{"formula": "m-HfO₂", "case": "Ru replacing Hf (RuHf), total spin moment of 1 μB in the -3 charge state and 0 μB in the -4 charge state, with a metastable structure in the -3 charge state", "xc": "DD-r²SCAN", "remark": "one charge is never the lowest (negative U)", "configuration-coordinate difference ΔQ between the q = -3 and q = -4 equilibrium geometries [amu^½ Å]": 9.30, "largest atom displacement on changing charge state, -3/-4 [Å]": 0.94}